Calculations on BCl3 adsorbate on GaN(0001) with H atop three out of four surface Ga atoms (molecularly adsorbed at 0.95 per nm²) with r²SCAN+rVV10 (remark: the slab has an unscreened polarization field; a bond of the surface opens) yield a shortest bond from adsorbate Cl to surface Ga of 2.39 Å, a shortest bond from adsorbate B to surface H of 1.25 Å and a largest Δd(B-Cl) on adsorption of 0.169 Å.